gaseous Hf(NMe2)3, name: tris(dimethylamido)hafnium
functional: G0W0@ωB97X-D3(BJ)//ωB97X-D3(BJ)
remark: not checked against measurements
binding energy of occupied level 1 (counted from the highest, with levels of like energy grouped): 5.5 eV
binding energy of occupied level 2 (counted from the highest, with levels of like energy grouped): 8.1 eV
binding energy of occupied level 3 (counted from the highest, with levels of like energy grouped): 8.4 eV
binding energy of occupied level 4 (counted from the highest, with levels of like energy grouped): 11.0 eV
binding energy of occupied level 5 (counted from the highest, with levels of like energy grouped): 11.3 eV
binding energy of occupied level 6 (counted from the highest, with levels of like energy grouped): 13.0 eV

rutile (TiO2), Os substituting for Ti (Os_Ti), charge +1, spin 3/2, about D2h symmetry, nucleus: O with 1 Os at 1.96 Å and 2 Ti at 1.99 to 2.00 Å, 1.96 Å from the atom with the most spin, mean of 2 alike
functional: PBEsol on HSE06 geometries
isotropic ¹⁷O hyperfine coupling a: 0.82 MHz
axial ¹⁷O hyperfine coupling b (A∥ = a + 2b): 2.32 MHz
quadrupole coupling eQVzz/h of ¹⁷O: -3.45 MHz
net spin on the atom (in its Voronoi cell): 0.104 electrons

an interstitial O2 molecule in amorphous In-Ga-Zn oxide (In:Ga:Zn = 1:1:2), mean over sites beside voids
functional: HSE06 (relaxed in HSE06)
remark: a learned potential made the glass; not checked against measurements; it may sooner change its charge at most sites; a lower hop is often missed; one hop doesn't show how mobile it is; the sites that gave a value needn't be typical
lowest single-hop barrier (charge 0, O2 moves to another place): 1.79 eV

cubic InP in F-43m, Ag substituting for In (Ag_In), μ_tot(q = -1) = 1 μB, μ_tot(q = -2) = 0 μB
functional: DD-r2SCAN
mass-weighted displacement ΔQ between the charge states (-1/-2): 2.24 amu^½ Å
largest displacement of an atom between the charge states (-1/-2): 0.08 Å